Calculated properties

Ge on Si's site in α-Si3N4 (P31c) (on the 6c site with 4 N neighbours at a mean 1.74 Å) was studied in r2SCAN, where its minimum Ge–N interatomic distance in charge state -2 equals 1.99 Å and its off-center displacement of Ge (charge state -2) equals 1.61 Å. Within DD-RSH-CAM, Ge on Al's site in GaAl7N8 (Cm) (an ordered alloy, on the 4b site with 4 N neighbours at a mean 1.89 Å) is found to have a minimum Ge–N interatomic distance in charge state +1 of 1.85 Å, an off-center displacement of Ge (charge state +1) of 0.01 Å, a minimum Ge–N interatomic distance in charge state -1 of 1.98 Å and an off-center displacement of Ge (charge state -1) of 0.02 Å. Within r²SCAN+rVV10, substitutional germanium on the boron site in hexagonal BN is found to have a minimum Ge–N interatomic distance in charge state +1 of 1.74 Å, an off-center displacement of Ge (charge state +1) of 0.93 Å, a minimum Ge–N interatomic distance in charge state 0 of 1.80 Å, an off-center displacement of Ge (charge state 0) of 0.76 Å, a minimum Ge–N interatomic distance in charge state -1 of 1.89 Å and an off-center displacement of Ge (charge state -1) of 0.79 Å.